First-principles data

## In3GaN4 (P-43m)
PBE+D3 results
lowest optical phonon at the zone centre (negative if imaginary): 105.1 cm⁻¹

## Mn2GeMoO7 (Cm), -1% (001) biaxial strain
PBEsol results
largest spin moment on one atom: 4.297 μB
energy relative to the unstrained cell: 1.577 meV/atom
mean in-plane stress, positive in tension: -1.670 GPa